Simulation summary

TbNi2P (Pnma), (110) slab, without spin polarization by DFT-r2SCAN → surface energy 1.30 J/m²
SrThSbS (P4/nmm), (110) slab by r²SCAN+rVV10 → surface energy 0.69 J/m²
LiBaN (P4_2/mmc), (101) slab, different surface termination by DFT-r2SCAN → surface energy 0.57 J/m²
Ca2Sc2InO2 (I4/mmm), (001) slab by DFT-r2SCAN → surface energy 0.58 J/m²
ScW2Mo (P3m1), (10-13) slab by DFT-r2SCAN → surface energy 2.63 J/m²
K2PdTe2 (Immm), (031) slab by r²SCAN+rVV10 → surface energy 0.44 J/m²
Co3B (I4/mcm), (001) slab by DFT-r2SCAN → surface energy 2.14 J/m²
Li2MgSnSe4 (P2_1), (101) slab by r²SCAN+rVV10 → surface energy 0.39 J/m²
IrPd2Sb2Te (Pnma), (011) slab by DFT-r2SCAN → surface energy 0.74 J/m²
Ba2PbZrO6 (R-3), (11-20) surface by DFT-r2SCAN → surface energy 1.13 J/m²
1T-MoS2 (P-3m1), (01-11) slab by r²SCAN+D4 (remark: perhaps lowered by a distortion) → surface energy 0.24 J/m²
Ag2CdSnSe2S2 (P2_1), (101) slab by r²SCAN+rVV10 (remark: perhaps lowered by a distortion) → surface energy 0.54 J/m²
orthorhombic PrGaO3, (010) slab by DFT-r2SCAN → surface energy 1.40 J/m²
AgPbRu2O7 (Imma), (100) slab by DFT-r2SCAN → surface energy 1.04 J/m²
cubic Zn3N2, (100) slab by DFT-r2SCAN → surface energy 1.19 J/m²
CsPa3O2N4 (P2_1/m), (001) slab by r²SCAN+rVV10 (remark: may be polar) → surface energy 1.23 J/m²